intermediate of the gas-phase protolysis WH2Cp2 + PH3 → WH(PH2)Cp2 + H2, singlet, whose only reacting bonds are the old W-H and the new W-P | ωB97X-D3(BJ) | H–H distance (bond formed in the reaction): 1.73 Å | H–H Mayer bond order (bond formed in the reaction): 0.03